Simulation summary

## diffusion of the interstitial F in bulk C11b MoSi2
r²SCAN results
remark: not checked against measurements
migration energy (Em): 0.47 eV

## diffusion of the substitutional Ru–V_Al complex along the [1-10]-axis Σ3 (111) symmetric tilt grain boundary of RhAl (CsCl type)
RPBE results
remark: not checked against measurements; the defect's lowest form includes an antisite, and might come apart; a path might leave an antisite behind; not relaxed in its magnetic state; a lower path may exist
migration barrier along [1-10]: 1.87 eV
migration barrier along [11-2]: 1.87 eV
lowest-direction migration energy relative to bulk: -1.09 eV
migration barrier in the easiest direction minus the bulk's, plus the segregation energy: -2.43 eV

## MgO, interstitial Co diffusion, path: the lowest for long-range travel, charge +1
HSE06 results
remark: not checked against measurements
barrier height for migration: 0.29 eV

## cubic HfC (space group Fm-3m, cubic), interstitial Ti diffusion
PBEsol on r2SCAN geometries results
remark: not checked against measurements
migration barrier in all three dimensions: 1.68 eV
dissolution energy of Ti at the rate-limiting saddle point (reference: bulk titanium): 8.97 eV

## Ni3Si (space group Pm-3m), Cd migration by the vacancy mechanism, on Ni's site, paired with a vacancy of Ni
r²SCAN results
remark: not checked against measurements; an upper bound; activation energies built on it missed their lab check
migration barrier in all three dimensions: 1.32 eV
peak energy of the highest impurity–vacancy exchange step, measured from the most strongly bound impurity–vacancy pair: 0.36 eV

## diffusion of the pair of substitutional Mg and a vacancy on Al sites along the Σ5 (310)[001] symmetric tilt grain boundary in θ-CuAl2
RPBE results
remark: not checked against measurements
migration barrier along [001]: 1.21 eV
migration barrier along [1-30]: 1.80 eV
lowest-direction migration energy relative to bulk: 0.26 eV
migration barrier in the easiest direction minus the bulk's, plus the segregation energy: -0.42 eV

## Ti5Si3 (space group P63/mcm), Bi migration by the vacancy mechanism, on Ti's site, paired with a vacancy of Ti
r²SCAN results
remark: not checked against measurements; activation energies built on it missed their lab check
migration energy along [001]: 2.48 eV
upper bound on the migration barrier for three-dimensional diffusion: 3.78 eV
peak energy of the highest impurity–vacancy exchange step, measured from the most strongly bound impurity–vacancy pair: 2.48 eV

## hexagonal Zr (space group P63/mmc, hexagonal), Cr diffusion by exchange with a vacancy, replacing zirconium, with a zirconium-site vacancy as its partner
RPBE on r2SCAN geometries results
remark: not checked against measurements
in-plane migration barrier, (001) plane: 0.74 eV
upper bound on the migration barrier for three-dimensional diffusion: 0.75 eV
peak energy of the highest impurity–vacancy exchange step, measured from the most strongly bound impurity–vacancy pair: 0.74 eV
binding energy of the solute–vacancy pair (positive values mean binding): 0.00 eV

## IrAl (space group Pm-3m), Ni migration by the vacancy mechanism, on Al's site, paired with a vacancy of Al
optB86b-vdW on r2SCAN geometries results
remark: not checked against measurements; activation energies built on it missed their lab check
migration barrier in all three dimensions: 2.67 eV
peak energy of the highest impurity–vacancy exchange step, measured from the most strongly bound impurity–vacancy pair: 2.67 eV

## hexagonal TiB2 (space group P6/mmm, hexagonal), Os diffusion by exchange with a vacancy, replacing titanium, with a titanium-site vacancy as its partner
RPBE on r2SCAN geometries results
remark: not checked against measurements; activation energies built on it missed their lab check
in-plane migration barrier, (001) plane: 5.64 eV
upper bound on the migration barrier for three-dimensional diffusion: 8.62 eV
peak energy of the highest impurity–vacancy exchange step, measured from the most strongly bound impurity–vacancy pair: 5.64 eV

## IrSi (space group Pnma), Ni migration by the vacancy mechanism, on Ir's site, paired with a vacancy of Ir, axes b < a < c
optB86b-vdW on r2SCAN geometries results
remark: not checked against measurements; an upper bound; activation energies built on it missed their lab check
migration energy along [010]: 2.72 eV
in-plane (100) migration barrier, upper bound: 2.75 eV
upper bound on the migration barrier for three-dimensional diffusion: 2.85 eV
peak energy of the highest impurity–vacancy exchange step, measured from the most strongly bound impurity–vacancy pair: 2.36 eV

## orthorhombic TiSi2 (space group Cmcm, orthorhombic), interstitial Fe diffusion, a < c < b
PBEsol on r2SCAN geometries results
remark: not checked against measurements; a structure wasn't relaxed in its final electronic state
migration energy along [100]: 3.82 eV
in-plane (010) migration barrier, upper bound: 4.06 eV
upper bound on the migration barrier for three-dimensional diffusion: 4.06 eV
dissolution energy of Fe at the rate-limiting saddle point (reference: bulk iron): 3.79 eV

## hexagonal TaN (space group P-62m, hexagonal), Sn diffusion by exchange with a vacancy, replacing tantalum, with a tantalum-site vacancy as its partner
RPBE on r2SCAN geometries results
remark: not checked against measurements; activation energies built on it missed their lab check
migration energy along [001]: 4.46 eV
upper bound on the migration barrier for three-dimensional diffusion: 6.80 eV
peak energy of the highest impurity–vacancy exchange step, measured from the most strongly bound impurity–vacancy pair: 0.99 eV

## diffusion of the pair of substitutional S and a vacancy on Ni sites along the Σ5 (210)[001] symmetric tilt grain boundary in CsCl-type NiAl
PBEsol results
remark: not checked against measurements; a path might leave an antisite behind; may depend on the cell's width; a lower path may exist
migration barrier along [001]: 1.37 eV
lowest-direction migration energy relative to bulk: -1.33 eV
migration barrier in the easiest direction minus the bulk's, plus the segregation energy: -2.97 eV

## Ni2Al3 (space group P-3m1), W migration by the vacancy mechanism, on Al's site, paired with a vacancy of Al
r²SCAN results
remark: not checked against measurements; activation energies built on it missed their lab check
in-plane migration barrier, (001) plane: 1.09 eV
upper bound on the migration barrier for three-dimensional diffusion: 1.40 eV
peak energy of the highest impurity–vacancy exchange step, measured from the most strongly bound impurity–vacancy pair: 1.09 eV

## 3C-SiC (space group F-43m, cubic), interstitial Mo diffusion, path: the lowest for long-range travel, charge +1
PBEsol results
remark: not checked against measurements
barrier height for migration: 1.55 eV
migration volume (positive if pressure raises the barrier): 0.0 Å³
strain derivative of the migration barrier for biaxial strain in the (001) plane (tensile positive), minimum over orientations: -5 meV/%
biaxial strain sensitivity of the activation energy for migration, (001) plane, tension positive, signed maximum over orientations: 9 meV/%
lowest (signed) strain coefficient of the migration energy among orientations, under uniaxial tension along [110]: -22 meV/%
max. dE_m/dε over orientations (uniaxial stress ∥ [110], tensile ε > 0): 32 meV/%

## tetragonal Ta4N5 (space group I4/m, tetragonal), interstitial Ni diffusion
optB86b-vdW on r2SCAN geometries results
remark: not checked against measurements
migration energy along [001]: 5.16 eV
upper bound on the migration barrier for three-dimensional diffusion: 5.16 eV
dissolution energy of Ni at the rate-limiting saddle point (reference: bulk nickel): 7.05 eV

## diffusion of the pair of substitutional Ag and a vacancy on Si sites along the (211) twin boundary in C11b WSi2
RPBE results
remark: not checked against measurements
migration barrier along [1-20]: 1.92 eV
migration barrier along [21-5]: 1.92 eV
lowest-direction migration energy relative to bulk: 1.20 eV

## HfB2 (space group P6/mmm), Os migration by the vacancy mechanism, on Hf's site, paired with a vacancy of Hf
optB86b-vdW on r2SCAN geometries results
remark: not checked against measurements; an upper bound; activation energies built on it missed their lab check
in-plane migration barrier, (001) plane: 5.59 eV
upper bound on the migration barrier for three-dimensional diffusion: 8.88 eV
peak energy of the highest impurity–vacancy exchange step, measured from the most strongly bound impurity–vacancy pair: 4.55 eV

## α-quartz GeO2 (space group P3121), Ni migration by the interstitial mechanism, path: the lowest for long-range travel along one line, charge +2
PBEsol results
remark: not checked against measurements
barrier height for migration: 0.18 eV

## cubic Y2O3 (space group Ia-3, cubic), diffusion of the Zr(Y)-V(Y) complex, path: the lowest for long-range travel, charge -2
HSE06 results
remark: not checked against measurements
barrier height for migration: 3.40 eV

## cubic Mo3Si (space group Pm-3n, cubic), Sb diffusion by exchange with a vacancy, replacing molybdenum, with a molybdenum-site vacancy as its partner
optB86b-vdW on r2SCAN geometries results
remark: not checked against measurements; an upper bound; activation energies built on it missed their lab check
migration barrier in all three dimensions: 2.90 eV
peak energy of the highest impurity–vacancy exchange step, measured from the most strongly bound impurity–vacancy pair: 2.69 eV

## cubic WN (space group Pm-3m, cubic), interstitial Zr diffusion
optB86b-vdW on r2SCAN geometries results
remark: not checked against measurements; a lower path may be missing
migration barrier in all three dimensions: 6.32 eV
dissolution energy of Zr at the rate-limiting saddle point (reference: bulk zirconium): 4.82 eV

## tetragonal TiTaN2 (space group I41/amd, tetragonal), interstitial Au diffusion, chemically ordered alloy
RPBE on r2SCAN geometries results
remark: not checked against measurements
migration energy along [100]: 2.05 eV
migration barrier in all three dimensions: 2.18 eV
dissolution energy of Au at the rate-limiting saddle point (reference: bulk gold): 11.92 eV
E_int − E_min, with E_int for the true interstitial and E_min for the lowest-energy form, on a host site: 1.33 eV
migration barrier for purely interstitial diffusion, without occupying a host lattice site: 0.81 eV